DFT results

G0W0 from r2SCAN predicts that Sr2YAg5Se6 [C2/m] (start: r²SCAN, carriers: electrons) has an electron mass by G0W0, in the lightest direction of 0.16 mₑ, an electron mass by G0W0, in the heaviest direction of 0.27 mₑ, an assured density-of-states mass of the electrons by G0W0 of 0.21 mₑ, a complexity factor of the electrons by G0W0 of 1 and an assured complexity factor of the electrons by G0W0 of 1.